First-principles data

## pristine (100) surface of TiN, reaction [C6H6N]* + WCl5 → Cl* + [C6H6N]WCl4 at a full inhibitor layer of aniline (bound by aniline → C6H6N* + ½ H2; 4.5 per nm²), lateral cell area 1.78 nm², under 10 Pa of gas
transition-state theory on rev-vdW-DF2//r²SCAN+rVV10 results
remark: not checked against measurements; from a constrained structure, not a true saddle; its electronic state is in doubt; the adsorbed precursor is ionized, so this holds only at about one per cell; the top may be a constrained point on the way into the layer; with estimated vibrations
Arrhenius activation energy of the reaction from the adsorbed state (400 °C): 2.02 eV
log10 of the rate constant of the reaction from the adsorbed state in s⁻¹ (400 °C): -4.1

## amorphous HfO2 with 6.7 OH per nm², diethylzinc adsorbed on a full inhibitor layer of (dimethylamino)trimethylsilane (bound by SiMe3(NMe2) + H* → SiC3H9* + C2H7N; 2.5 per nm²), less one molecule per cell,, 1.19 nm² cell
optB88-vdW//r²SCAN+rVV10 results
remark: not checked against measurements; one patch of a glass that a learned potential made
molecular adsorption energy (negative if bound): -0.98 eV

## adsorbate-free amorphous Al2O3, reaction [C6H6N]* + Ru(tmm)(CO)3 → [C6H6N]Ru(tmm)(CO)2* + CO (Ru(tmm)(CO)3 = tricarbonyl(trimethylenemethane)ruthenium) at a full inhibitor layer of aniline (bound by aniline → C6H6N* + H*; 2.7 per nm²), lateral cell area 1.11 nm², under 10 Pa of gas
transition-state theory on optB88-vdW//r²SCAN+rVV10 results
remark: not checked against measurements; an unconfirmed saddle; one patch of a glass that a learned potential made; with estimated vibrations
log10 of the net rate per site in s⁻¹, ignoring competing reactions (150 °C): -11.6
log10 of the net rate per site in s⁻¹, ignoring competing reactions (250 °C): -9.1
log10 of the net rate per site in s⁻¹, ignoring competing reactions (350 °C): -7.5

## amorphous SiO2 with 4.1 OH per nm², reaction O-H* + Mo(MeCp)(CO)2(NO) → O-Mo(CO)2(NO)* + MeCpH (Mo(MeCp)(CO)2(NO) = dicarbonyl(methylcyclopentadienyl)(nitrosyl)molybdenum) at a full inhibitor layer of bis(dimethylamino)dimethylsilane (bound by SiMe2(NMe2)2 + H* → SiC4H12N* + C2H7N; 2.1 per nm²), less one molecule per cell,, 1.45 nm² cell
optB88-vdW//r²SCAN+rVV10 results
remark: not checked against measurements; one patch of a glass that a learned potential made; the reference layer relaxed to a lower form; the slab has a lower form
reaction energy (from the separated reactants to the adsorbed products): -0.27 eV
reaction energy (from the separated reactants to the separated products): 1.03 eV

## clean (0001) surface of cobalt, reaction Ru(tmm)(CO)3 → Ru(tmm)(CO)2* + CO* (Ru(tmm)(CO)3 = tricarbonyl(trimethylenemethane)ruthenium) at a full inhibitor layer of butanal (bound by butanal → C4H7O* + ½ H2; 6.1 per nm²), less one molecule per cell,, 1.47 nm² of surface per supercell
rev-vdW-DF2//r²SCAN+rVV10 results
remark: not checked against measurements; a spectator ligand has slipped on or left its metal; the inhibitors move aside, over an unknown barrier; the reference layer relaxed to a lower form
reaction energy (from the separated reactants to the adsorbed products): 0.74 eV

## clean (111) surface of copper, reaction C8H18O3P* + H2O → OctPO3H2 + OH* at a full inhibitor layer of octylphosphonic acid (bound by OctPO3H2 → PC8H18O3* + ½ H2; 5.4 per nm²), 1.48 nm² of surface per supercell
optB88-vdW//r²SCAN+rVV10 results
remark: r2SCAN+rVV10 missed its lab check on layers' densities and losses; a higher saddle may lie on the way; an unconfirmed saddle; other bonds change too
transition-state energy (relative to the separated reactants): 0.55 eV

## Si(100)-(2×1) surface with one OH and one H per dimer and all OH groups aligned on one side of the row, reaction Si-H* + MoCl5 → Si-Cl* + MoHCl4, 1.18 nm² of surface per supercell
optB88-vdW//r²SCAN+rVV10 results
remark: r2SCAN+rVV10 missed its lab check on barriers; a lower path may exist
transition-state energy (relative to the separated reactants): -0.42 eV

## native oxide of molybdenum, modeled as amorphous MoO3 with 4.1 OH per nm², dicarbonyl(methylcyclopentadienyl)(nitrosyl)molybdenum adsorbed, 1.46 nm² of surface per supercell
transition-state theory on optB88-vdW//r²SCAN+rVV10 results
remark: not checked against measurements; one patch of a glass that a learned potential made
Arrhenius activation energy of molecular desorption (250 °C): 1.17 eV
log10 of the rate constant of molecular desorption in s⁻¹ (150 °C): 4.5
log10 of the rate constant of molecular desorption in s⁻¹ (250 °C): 7.2
log10 of the rate constant of molecular desorption in s⁻¹ (350 °C): 9.0
log10 of the rate constant of molecular desorption in s⁻¹ (450 °C): 10.2

## bare W(110), reaction Hf(NMe2)4 → C8H23HfN4* + H* (by C-H scission; Hf(NMe2)4 = tetrakis(dimethylamido)hafnium) at a full inhibitor layer of benzenethiol (bound by PhSH → C6H5S* + ½ H2; 2.0 per nm²), less one molecule per cell,, 1.48 nm² cell, gas at 10 Pa
transition-state theory on r²SCAN+rVV10 results
remark: not checked against measurements; assumes that the H is carried off; with estimated vibrations
log10 of the net rate per site in s⁻¹, ignoring competing reactions (150 °C): 4.1
log10 of the net rate per site in s⁻¹, ignoring competing reactions (250 °C): 4.1
log10 of the net rate per site in s⁻¹, ignoring competing reactions (350 °C): 4.0

## clean (110) surface of molybdenum, reaction C12H28NSi* → CH2* + C11H26NSi* at a full inhibitor layer of (dimethylamino)dimethyl(octyl)silane (bound by SiMe2(nOct)(NMe2) → SiC12H28N* + ½ H2; 2.6 per nm²), 1.54 nm² of surface per supercell
rev-vdW-DF2//r²SCAN+rVV10 results
remark: r2SCAN+rVV10 missed its lab check on layers' densities and losses; the products may lie far above their lowest places
reaction energy (to the adsorbed products): 0.27 eV

## distorted cubic TaN(100), bare, reaction pyridine → C5H4N* + H* (by C-H scission, with the H going to the surface's N), 1.54 nm² of surface per supercell
RPBE//r²SCAN+rVV10 results
remark: r2SCAN+rVV10 missed its lab check on barriers; a structure isn't fully relaxed; its electronic state is in doubt; the ideal slab's distortion is peculiar to this cell
activation barrier (from the adsorbed state): 1.74 eV
transition-state energy (relative to the separated reactants): 1.16 eV

## H-terminated Si0.5Ge0.5(100)-(2×1) (one H per dimer atom), reaction Ge-H* + MoOCl4 → Ge-MoOCl3* + HCl, lateral cell area 1.22 nm², under 10 Pa of gas
transition-state theory on rev-vdW-DF2//r²SCAN+rVV10 results
remark: this method missed its lab check on sticking probabilities; an electron probably moves on adsorption; one random arrangement of the alloy; with estimated vibrations
Arrhenius activation energy of the reaction from the adsorbed state (250 °C): 0.82 eV
log10 of the rate constant of the reaction from the adsorbed state in s⁻¹ (250 °C): 5.2